Calculated properties

Formula, Symmetry, Functional, Remark, CBM effective mass [m₀]
K2ZrTeO6, Fm-3m, LDA+U, -, 0.42
LaLuNb2O8, Cm, r²SCAN, doubtful, 1.45
LiScC, F-43m, r²SCAN, -, 0.83
SrCaAl4O8, Pm, GGA-PBEsol, -, 0.44
Ag3ScIn2Te6, C2, r2SCAN-L, -, 0.28
RaIn2H6, R3m, HSE, -, 0.53
Ca3Li2Zn2P4, P-3m1, LDA, -, 0.16
NaSrAlF6, P312, GGA-PBEsol, -, 0.55
MgZn4S5, I-4, r²SCAN, -, 0.21
BaSrAl3GaO8, P3, r2SCAN+D4, -, 0.41
LiZrRhSi, F-43m, GGA-PBEsol, -, 0.45
Mg2Bi2S4BrCl, Cm, HSE, -, 0.41